HSE06 on r²SCAN+rVV10 geometries predicts that a vacuum-separated HfO2 (001) slab containing 6 cation layers and constructed from the monoclinic structure (space group P21/c) (adsorbate density 2 HCl/26 Å² on each face) (remark: not checked against measurements; sensitive to the arrangement of H) has a magnitude of the vacuum-level step across the film of 0.00 eV and an ionization energy shift with respect to the bare film (referenced to the bulk band edge, average of both faces) of 1.20 eV.